When hexagonal AlCN2Ti4 [P63/mmc] is calculated with HISS, the D(E) averaged from about 0.4 eV below to about 0.4 eV above E_F is 0.271 states/eV per atom.
When a Pt atom occupying a Cu lattice site in hexagonal AuCuSi2Y2 [P-6m2] (substituted fraction x = 1/4) is calculated with DFT (PBEsol), the D(E) averaged from about 0.4 eV below to about 0.4 eV above E_F is 0.448 states/eV per atom.
When neutral antisite Pd on the Au sublattice in tetragonal Au2CrPd [P4/mmm] (calculated in a cell of 32 atoms) is calculated with DFT (r2SCAN), the D(E) averaged from about 0.4 eV below to about 0.4 eV above E_F is 0.647 states/eV per atom, the electron spin polarization in an energy window around E_F is 72.89 %, the total spin moment m_s of the cell is 33.41 μB and the maximum local spin moment is 3.879 μB.
When a neutral In vacancy (next to 1 As and 3 N) in In3Ga3N4As2 [Cm] (36-atom cell) is calculated with hybrid DFT (HSE06), the D(E) averaged from about 0.4 eV below to about 0.4 eV above E_F is 0.061 states/eV per atom.
We ran r²SCAN+D3(BJ)-ATM on a neutral In vacancy defect (next to 10 Ag and 2 Sb) in monoclinic Ag10In3Sb2Sn [Pm] (calculated in a cell of 32 atoms) and found that its D(E) averaged from about 0.4 eV below to about 0.4 eV above E_F is 0.311 states/eV per atom.
When a neutral Si-on-C antisite (site 3 of 3) in SiC [Imm2] (30-atom cell) is calculated with AM05, the D(E) averaged from about 0.4 eV below to about 0.4 eV above E_F is 0.144 states/eV per atom.
When Ag substituting for Ni (site 4 of 5) in CoPd2Ni5 [R3m] (20% Ag) is calculated with DFT (LDA), the D(E) averaged from about 0.4 eV below to about 0.4 eV above E_F is 1.380 states/eV per atom, the electron spin polarization in an energy window around E_F is -55.46 %, the total spin moment m_s of the cell is 4.569 μB and the maximum local spin moment is 1.742 μB.
We ran DFT (r2SCAN) on a Zn atom occupying a Pt lattice site in orthorhombic NbPtSi [Pnma] (substituted fraction x = 1/8) and found that its D(E) averaged from about 0.4 eV below to about 0.4 eV above E_F is 0.461 states/eV per atom.
We ran DFT (r2SCAN) on tetragonal CoPtZn2 [P4/mmm] and found that its D(E) averaged from about 0.4 eV below to about 0.4 eV above E_F is 0.292 states/eV per atom, its electron spin polarization in an energy window around E_F is -15.38 % and its maximum local spin moment is 1.686 μB.
We ran hybrid DFT (HSE06) on As substituting for P in Rh4SiP [R-3m] (1 in 4) and found that its D(E) averaged from about 0.4 eV below to about 0.4 eV above E_F is 0.362 states/eV per atom.
We ran DFT (PBEsol) on a neutral Rh vacancy defect (4-fold site) in tetragonal PdRh5Se8 [I-4m2] (calculated in a cell of 28 atoms) and found that its D(E) averaged from about 0.4 eV below to about 0.4 eV above E_F is 0.548 states/eV per atom.
We ran hybrid DFT (HSE06) on tetragonal CuLa3N3 [P4/mmm] and found that its D(E) averaged from about 0.4 eV below to about 0.4 eV above E_F is 0.184 states/eV per atom.
When a neutral Sb vacancy defect in tetragonal CaP2Pt7Sb2 [I4/mmm] (calculated in a cell of 24 atoms) is calculated with DFT (PBEsol) (remark: doubtful: the average over energy may be far from the value at the Fermi level itself, and can even change the other way), the D(E) averaged from about 0.4 eV below to about 0.4 eV above E_F is 0.366 states/eV per atom.
We ran hybrid DFT (HSE06) on tetragonal AgF2H4Sb [I4/mmm] and found that its D(E) averaged from about 0.4 eV below to about 0.4 eV above E_F is 0.063 states/eV per atom.
We ran DFT (r2SCAN) on orthorhombic B5Fe12Si [Immm] (remark: doubtful: the cell's symmetry or starting geometry may have kept it from a lower structure) and found that its D(E) averaged from about 0.4 eV below to about 0.4 eV above E_F is 0.577 states/eV per atom, its electron spin polarization in an energy window around E_F is -38.36 % and its maximum local spin moment is 2.687 μB.
When monoclinic In2Se6Ti3 [C2/m] is calculated with DFT (r2SCAN), the D(E) averaged from about 0.4 eV below to about 0.4 eV above E_F is 0.633 states/eV per atom.